Calculations on MnGaCr2Te6 in R3 with r2SCAN+rVV10 (remark: metallic, and in good metals electrons carry most of the heat) yield a bulk modulus divided by modulus of rigidity of 2.49, a speed of sound (longitudinal) of 3.78 km s⁻¹, a shear-wave speed c_s of 1.93 km s⁻¹, a v_m of 2.16 km s⁻¹, a Debye temperature of 217 K and a minimum lattice thermal conductivity κ_min of 0.48 W/m-K.
Calculations on MnAl in Pnma with DFT-r2SCAN yield a first-neighbor distance r(Mn–Al) of 2.60 angstrom.
Calculations on C30H24Cl2CuN4O2 in P-1 with DFT-HSE06 yield a calculated lowest direct bandgap of 2.49 eV.
Calculations on ScPdAl3 in Pnma with DFT-r2SCAN yield a Sc 3d partial density of states at the Fermi level per eV per Sc atom of 0.96, a Pd 4d partial density of states at the Fermi level per eV per Pd atom of 0.15 and an Al 3p partial density of states at the Fermi level per eV per Al atom of 0.28.
With r2SCAN+rVV10, we obtain for NaNdGa4Se8 in Fddd an occupation n_5d per Nd atom of 1.7, an occupation n_4s per Ga atom of 1.0, a gallium 4s band centre (filled states only, valence band top at zero) of -6.78 eV, an occupation n_4p per Ga atom of 1.7, an occupation n_4p per Se atom of 4.6 and a selenium 4p band centre (filled states only, valence band top at zero) of -2.03 eV.
Calculations on TiPt9Zn2 in P4/mmm with DFT-r2SCAN yield a CIELAB lightness L* of 86, an a* value of -3, a b* of 4 and a C* (CIELAB color) of 5.
With DFT-r2SCAN, we obtain for La3ZnAlS7 in P63 a modulus of rigidity of 28.8 GPa, a Young's modulus of 74.4 GPa, a ν of 0.29, a mass density of 4.35 g/cm³, a K of 57.5 GPa and a universal anisotropy of 0.96.
With DFT-r2SCAN, we obtain for Sc2FeAl8 in P4/mmm (remark: metallic, and in good metals electrons carry most of the heat) a bulk modulus divided by modulus of rigidity of 1.24, a speed of sound (longitudinal) of 7.79 km s⁻¹, a shear-wave speed c_s of 4.86 km s⁻¹, a v_m of 5.35 km s⁻¹, a Debye temperature of 625 K and a minimum lattice thermal conductivity κ_min of 1.5 W/m-K.
Calculations on Li3PaSn2Se6 in C2/m with DFT-r2SCAN yield a volume per atom of 24.4 Å3/atom.
Calculations on TaO2 in I41/amd with DFT-r2SCAN yield a modulus of rigidity of 108 GPa, a Young's modulus of 279 GPa, a ν of 0.29, a mass density of 10 g/cm³, a K of 199 GPa and a universal anisotropy of 4.1. As measured, TaO2 (tetragonal, P42/mnm) has a density of 10 g/cm³ (298 K).
Calculations on C10H8N2O2S2Sn in P-1 with r2SCAN+rVV10 shifted to the HSE06 gap yield a principal refractive index at 589 nm (52° from a) of 1.92, a refractive index at 35° from [001] at a wavelength of 589 nm of 2.07 and a n(589 nm, E nearly ⊥ ac) of 2.23.
With r2SCAN+U+rVV10, we obtain for NaBiMnCl6 in P-31c a modulus of rigidity of 11.1 GPa, a Young's modulus of 29.1 GPa, a ν of 0.31, a mass density of 3.55 g/cm³, a K of 24.6 GPa and a universal anisotropy of 0.22.
With r2SCAN+rVV10 shifted to the HSE06 gap, we obtain for FrLiZnPo2 in I-4m2 a long-wavelength refractive index of 2.65, an ε_∞ of 7.04, a refractive index at 589 nm of 2.96, an optical birefringence (λ → ∞) of 0.055, a refractive-index anisotropy at 589 nm of 0.137 and a threshold energy for direct absorption of 1 per micrometer of 1.41 eV.
With r2SCAN+rVV10, we obtain for C9H10AgClN6O4 in P-1 a volume per atom of 11.0 Å3/atom.
Calculations on ScRu3B4 in Cmcm with DFT-r2SCAN yield a principal EFG component V_zz at the Sc site of 2.85 ×10²¹ V/m², an electric field gradient asymmetry η at the scandium nucleus of 0.52, a Sc quadrupolar coupling constant C_Q (absolute value) of 15.2 MHz and a highest nuclear quadrupole resonance frequency of scandium of 3.16 MHz.
Calculations on Li2CeCoF8 in Cmmm with DFT-HSE06 yield a calculated lowest direct bandgap of 1.74 eV.
Calculations on NpCo2B6 in Immm with DFT-r2SCAN yield an abs(m_spin) on Np (SOC) of 2.87 Bohr magnetons.
Calculations on Ni5GaS in P4/mmm with DFT-r2SCAN yield a mean atoms-in-molecules (AIM) basin volume for Ni of 10.9 Å^3, a mean atoms-in-molecules (AIM) basin volume for Ga of 11.2 Å^3 and a mean atoms-in-molecules (AIM) basin volume for S of 13.3 Å^3.
Calculations on LiB2N2H11 in P21/c with r2SCAN+rVV10 shifted to the HSE06 gap yield a long-wavelength refractive index of 1.57, an ε_∞ of 2.47, a refractive index at 589 nm of 1.59, an optical birefringence (λ → ∞) of 0.036, a refractive-index anisotropy at 589 nm of 0.037 and an Abbe value of 55.
With DFT-r2SCAN, we obtain for DyRh3Si2 in P6/mmm an average QTAIM charge of Dy of 1.75 e, an average QTAIM charge of Rh of -0.98 e and an average QTAIM charge of Si of 0.59 e.
Calculations on Cu2CoTi3S8 in R-3m with DFT-r2SCAN yield a magnetic moment at the Cu site of -0.04 Bohr magnetons, a magnetic moment at the Co site of 0.71 Bohr magnetons and a magnetic moment at the Ti site of 0.14 Bohr magnetons.
Calculations on Ag2BeSnSe4 in I-42m with r2SCAN+rVV10 yield a m_e* (DOS) of 0.083 m₀, a N_C (300 K) of 6e+17 per cm³, an energy difference between the first and second conduction bands of 1.78 eV, an effective mass of holes of 0.66 m₀, a hole density-of-states effective mass of 1.7 m₀ and a N_v at room temperature of 5.4e+19 per cm³.
Calculations on Sr2PtAu in Amm2 with DFT-r2SCAN yield a mean atoms-in-molecules (AIM) basin volume for Sr of 20.1 Å^3, a mean atoms-in-molecules (AIM) basin volume for Pt of 36.2 Å^3 and a mean atoms-in-molecules (AIM) basin volume for Au of 34.7 Å^3.
Calculations on NiFeCl5 in C2/c with r2SCAN+U+rVV10 yield a formation energy of -0.95 eV per atom.